Simulation summary

melt-quenched amorphous Si0.55Al0.29Y0.16O1.775 by a learned potential -> density 2.837 g/cm³, total atom concentration 71.954 atoms/nm³, mean coordination of the cations 4.448
melt-quenched amorphous Zr0.91Ta0.09O2.045 by r²SCAN+rVV10 (remark: a learned potential made the glass) -> density 5.86 g/cm³
melt-quenched amorphous Hf0.74Y0.15Ti0.11O1.925 by r²SCAN+rVV10 (remark: a learned potential made the glass) -> density 8.38 g/cm³
amorphous Si52Al36B12 oxide by r²SCAN+rVV10 (remark: a learned potential made the glass) -> density 2.351 g/cm³, tensile modulus 75.040 GPa, average cation coordination 3.986, average nearest-neighbor bond length 1.661 Å, energy of formation -2.953 eV atom⁻¹
melt-quenched amorphous As11Te89 by r²SCAN+rVV10 (remark: a learned potential made the glass) -> density 5.69 g/cm³
melt-quenched amorphous Ge9Sb17Se64Te10 by r²SCAN+rVV10 (remark: a learned potential made the glass) -> density 4.86 g/cm³
a-Cu7Fe68P9Ta16 by r²SCAN (remark: a learned potential made the glass) -> density 9.628 g/cm³, mean coordination number 12.51, average nearest-neighbor bond length 2.636 Å, energy of formation 0.020 eV atom⁻¹
melt-quenched amorphous Al0.44Ta0.39Hf0.17O1.975 by r²SCAN+rVV10 (remark: a learned potential made the glass) -> density 6.61 g/cm³
melt-quenched amorphous In0.55Zn0.39Ga0.06O1.305 by r²SCAN+rVV10 (remark: a learned potential made the glass) -> density 6.303 g/cm³, tensile modulus 102.451 GPa, average cation coordination 4.941, average nearest-neighbor bond length 2.088 Å, energy of formation -1.699 eV atom⁻¹
melt-quenched amorphous Al0.53Ti0.47O1.735 by r²SCAN+rVV10 (remark: a learned potential made the glass) -> density 3.53 g/cm³
melt-quenched amorphous In0.38Al0.29Sn0.17Ga0.16O1.585 by r²SCAN+rVV10 (remark: a learned potential made the glass) -> density 5.718 g/cm³, tensile modulus 130.798 GPa, average cation coordination 5.255, average nearest-neighbor bond length 2.014 Å, energy of formation -2.206 eV atom⁻¹
amorphous Sn71Ga21In8 oxide by r²SCAN+rVV10 (remark: a learned potential made the glass) -> density 6.414 g/cm³, tensile modulus 129.582 GPa, average cation coordination 5.678, average nearest-neighbor bond length 2.049 Å, energy of formation -1.793 eV atom⁻¹
amorphous Fe77B14P9 by r²SCAN (remark: a learned potential made the glass) -> density 7.15 g/cm³
melt-quenched amorphous N15Ni85 by r²SCAN (remark: a learned potential made the glass) -> density 8.273 g/cm³, energy of formation 0.161 eV atom⁻¹
melt-quenched amorphous Si0.78La0.22O1.89 by r²SCAN+rVV10 (remark: a learned potential made the glass) -> density 3.32 g/cm³
melt-quenched amorphous Si0.82Ca0.18OxNy (N/(N+O) = 0.73) by r²SCAN+rVV10 (remark: a learned potential made the glass) -> density 2.913 g/cm³, tensile modulus 169.987 GPa, average cation coordination 4.393, average nearest-neighbor bond length 1.915 Å, energy of formation -1.654 eV atom⁻¹